Calculated properties

compound, symmetry, functional, remark, total (electronic + ionic) dielectric constant
Al3AsSb2, Imm2, GGA-PBE, doubtful, 13